F2 O6 P2 Pt1 (P$\bar{3}$) by r2SCAN+rVV10 → mean force-constant self-term for Pt 756 N/m, mean force-constant self-term for P 1007 N/m, mean force-constant self-term for O 388 N/m, mean force-constant self-term for F 257 N/m
Cr1 H10 N4 O8 S2 (P$\bar{1}$) by r2SCAN+rVV10 → mean force-constant self-term for Cr 223 N/m, mean force-constant self-term for N 893 N/m, mean force-constant self-term for H 260 N/m, mean force-constant self-term for S 1206 N/m, mean force-constant self-term for O 348 N/m
Ag3 F1 O4 Se1 (P$\bar{4}$3m) by r²SCAN → mean force-constant self-term for Ag 42 N/m, mean force-constant self-term for Se 860 N/m, mean force-constant self-term for O 229 N/m, mean force-constant self-term for F 39 N/m
Ir3Si2 (P-3m1) by r²SCAN → mean force-constant self-term for Ir 277 N/m, mean force-constant self-term for Si 213 N/m
F6 Mn2 Zn1 (P4$_{2}$/mnm) by r2SCAN+U → mean force-constant self-term for Zn 170 N/m, mean force-constant self-term for Mn 164 N/m, mean force-constant self-term for F 97 N/m
Ca1 Ir1 O6 Sr3 (R$\bar{3}$c) by r²SCAN → mean force-constant self-term for Sr 111 N/m, mean force-constant self-term for Ca 170 N/m, mean force-constant self-term for Ir 596 N/m, mean force-constant self-term for O 149 N/m
Mo1 S2 Te2 W1 (P$\bar{6}$m2) by r2SCAN+rVV10 → mean force-constant self-term for W 349 N/m, mean force-constant self-term for Mo 295 N/m, mean force-constant self-term for Te 182 N/m, mean force-constant self-term for S 194 N/m
Ca1 O7 V3 (Pnma) by r2SCAN+U → mean force-constant self-term for Ca 121 N/m, mean force-constant self-term for V 576 N/m, mean force-constant self-term for O 248 N/m
Ba2VSe4 (P21/m) by r2SCAN+rVV10 → mean force-constant self-term for Ba 55 N/m, mean force-constant self-term for V 264 N/m, mean force-constant self-term for Se 93 N/m
Y3O3Se (R-3) by r²SCAN → mean force-constant self-term for Y 201 N/m, mean force-constant self-term for O 158 N/m, mean force-constant self-term for Se 121 N/m
H1 Mg1 N1 (P6/m) by r²SCAN → mean force-constant self-term for Mg 180 N/m, mean force-constant self-term for N 371 N/m, mean force-constant self-term for H 232 N/m
AgCuIn2Te2Se2 (C2) by r2SCAN+rVV10 → mean force-constant self-term for Ag 52 N/m, mean force-constant self-term for Cu 60 N/m, mean force-constant self-term for In 121 N/m, mean force-constant self-term for Te 121 N/m, mean force-constant self-term for Se 115 N/m
Be1 F3 Rb1 (P2$_{1}$2$_{1}$2$_{1}$) by r²SCAN → mean force-constant self-term for Rb 39 N/m, mean force-constant self-term for Be 307 N/m, mean force-constant self-term for F 143 N/m
Ag1 Cs2 S4 V1 (Fddd) by r2SCAN+rVV10 → mean force-constant self-term for Cs 30 N/m, mean force-constant self-term for Ag 71 N/m, mean force-constant self-term for V 380 N/m, mean force-constant self-term for S 128 N/m
Sc6Sn2O (P-3m1) by r²SCAN → mean force-constant self-term for Sc 104 N/m, mean force-constant self-term for Sn 97 N/m, mean force-constant self-term for O 111 N/m
Cl1 Mo1 O5 P1 Rb1 (P4/nmm) by r2SCAN+U → mean force-constant self-term for Rb 30 N/m, mean force-constant self-term for Mo 607 N/m, mean force-constant self-term for P 988 N/m, mean force-constant self-term for O 340 N/m, mean force-constant self-term for Cl 60 N/m
Ba3 S5 V1 (Pnma) by r2SCAN+rVV10 → mean force-constant self-term for Ba 66 N/m, mean force-constant self-term for V 338 N/m, mean force-constant self-term for S 105 N/m
Be1 Se2 Zn1 (P$\bar{4}$m2) by r²SCAN → mean force-constant self-term for Zn 114 N/m, mean force-constant self-term for Be 104 N/m, mean force-constant self-term for Se 154 N/m
α-Na$_{2}$PtO$_{3}$ by r²SCAN → mean force-constant self-term for Na 83 N/m, mean force-constant self-term for Pt 604 N/m, mean force-constant self-term for O 210 N/m
InAsO$_{4}$·H$_{2}$O (P$\bar{1}$) by r²SCAN → mean force-constant self-term for In 269 N/m, mean force-constant self-term for H 251 N/m, mean force-constant self-term for As 787 N/m, mean force-constant self-term for O 329 N/m
Li4 O18 (P2$_{1}$/c) by r²SCAN → mean force-constant self-term for Li 52 N/m, mean force-constant self-term for O 315 N/m
B6 Ga3 Ni20 (Fm$\bar{3}$m) by r²SCAN → mean force-constant self-term for Ni 184 N/m, mean force-constant self-term for Ga 122 N/m, mean force-constant self-term for B 174 N/m
Co3Ir2 (C2/m) by r²SCAN → mean force-constant self-term for Co 122 N/m, mean force-constant self-term for Ir 194 N/m
As1 K1 P2 Zn4 (R$\bar{3}$m) by r²SCAN → mean force-constant self-term for K 35 N/m, mean force-constant self-term for Zn 82 N/m, mean force-constant self-term for As 92 N/m, mean force-constant self-term for P 149 N/m
Ag2 Ge1 K2 S4 (Fddd) by r²SCAN → mean force-constant self-term for K 25 N/m, mean force-constant self-term for Ag 75 N/m, mean force-constant self-term for Ge 255 N/m, mean force-constant self-term for S 120 N/m
Nb$_{7}$Co$_{6}$ μ phase by r²SCAN → mean force-constant self-term for Nb 159 N/m, mean force-constant self-term for Co 152 N/m
Mg2 O5 Te1 (C2/c) by r²SCAN → mean force-constant self-term for Mg 169 N/m, mean force-constant self-term for Te 775 N/m, mean force-constant self-term for O 249 N/m
Ga1 O3 Sb1 (R$\bar{3}$) by r2SCAN+rVV10 → mean force-constant self-term for Ga 292 N/m, mean force-constant self-term for Sb 343 N/m, mean force-constant self-term for O 226 N/m
In1 Li1 Mo2 O8 (C2/c) by r²SCAN → mean force-constant self-term for Li 37 N/m, mean force-constant self-term for In 241 N/m, mean force-constant self-term for Mo 745 N/m, mean force-constant self-term for O 251 N/m
Ag1 S4 Sc1 Zr1 (Imma) by r²SCAN → mean force-constant self-term for Ag 57 N/m, mean force-constant self-term for Sc 127 N/m, mean force-constant self-term for Zr 153 N/m, mean force-constant self-term for S 125 N/m
In1 Se3 Y1 (P3m1) by r2SCAN+rVV10 → mean force-constant self-term for Y 131 N/m, mean force-constant self-term for In 136 N/m, mean force-constant self-term for Se 105 N/m
CrTiSbO6 (P42nm) by r2SCAN+U → mean force-constant self-term for Cr 350 N/m, mean force-constant self-term for Ti 314 N/m, mean force-constant self-term for Sb 560 N/m, mean force-constant self-term for O 244 N/m